Q: What does HSE06 on a learned potential's paths give for beryllium vacancy migration in Cd3BeS4 in I-42m (ion charge: 2, path: the easiest)?
A: The migration barrier via the ion's own sites only is 1.85 eV.